Calculated properties

monoclinic CsBC2F8(010) [#11] (thickness t = 11.3 Å) was studied in PBEsol, where its surface energy σ equals 0.1 J m-2. Within LDA, tetragonal YSc4(110) [#139] (thickness t = 7.0 Å) (remark: doubtful: it includes the strain energy of another functional's geometry) is found to have a surface energy σ of 1.2 J m-2. Within r2SCAN+rVV10, trigonal Ti3MoAl2(11-20) [#164] (thickness t = 8.9 Å) is found to have a surface energy σ of 2.5 J m-2. tetragonal Ru2CuO6(100) [#136] (thickness t = 6.7 Å) was studied in PBEsol, where its surface energy σ equals 1.3 J m-2. Within PBEsol, tetragonal Hf3Si(100) [#139] (thickness t = 4.1 Å) is found to have a surface energy σ of 1.7 J m-2. Within EAM (force field), trigonal Co2PtNiCu4(11-20) [#156] (thickness t = 6.4 Å) is found to have a surface energy σ of 2.1 J m-2. Within mBEEF, orthorhombic ordered Ba0.5Sr0.5Al(100) [#63] (thickness t = 9.0 Å) (remark: doubtful: it includes the strain energy of another functional's geometry) is found to have a surface energy σ of 0.7 J m-2. hexagonal VMoN2(11-20) [#187] (thickness t = 7.0 Å) was studied in PET-OMAD-S (machine-learned potential), where its surface energy σ equals 2.8 J m-2. monoclinic Ag2PdO2(110) [#12] (thickness t = 5.6 Å) was studied in LDA (remark: doubtful: it includes the strain energy of another functional's geometry), where its surface energy σ equals 1.6 J m-2. The (0001) surface of Ba3IrC3N3 [P63/m] (8.6 Å film) was studied in PBEsol, where its surface energy σ equals 0.6 J m-2. rhombohedral ordered In0.8Al0.2As0.6Sb0.4(11-20) [#160] (thickness t = 4.4 Å) was studied in PBEsol, where its surface energy σ equals 0.4 J m-2. Within PBEsol, hexagonal Zr4InC2S(11-20) [#187] (thickness t = 6.7 Å) is found to have a surface energy σ of 2.3 J m-2.